DFT results

We ran r2SCAN on Bi2OSF2 [Pmc21] and found that its r2SCAN band gap before spin-orbit correction is 2.82 eV.